DFT results

crystal & space group & system & method & remark & result \\
\hline
Bi2Ge2Se5 & P-3m1, No. 164 & holes & r²SCAN + spin-orbit coupling & The undoped crystal's own electrons and holes change the coefficient by 10 μV/K or more up to 10¹⁹ per cm³ at 600 K and up to 10²⁰ at 900 K, and the second set's often at heavier doping and lower temperature too. Those values hang on the gap, and on giving electrons and holes the same relaxation time. r2SCAN usually makes a gap too narrow. HSE06 gives these bands a gap of 0.39 eV & maximum PF/τ at room temperature with a Seebeck coefficient of at least 100 μV/K in magnitude 22 ×10¹⁰ W/(m K² s) \\
Pr2BC & C2/m, No. 12 & - & r²SCAN+rVV10 & - & V/N 22 Å^3/atom \\
IrSb3S6 & P2_1/m, No. 11 & for T = 600 K & r²SCAN+rVV10 & - & median mean free path of heat carriers 6.3 nm; median group speed of heat-conducting phonon modes 1.7 km/s; median lifetime of heat-carrying phonons 3.3 ps \\
Bi4Te3S3 & R3m, No. 160 & - & r²SCAN+rVV10 and r²SCAN & - & highest electromechanical coupling k² in the thickness-shear mode 1.3 %; maximum effective transverse piezoelectric stress constant of a clamped thin film 0.52 C m⁻²; largest energy harvesting figure of merit e31,f²/ε 0.3 GPa \\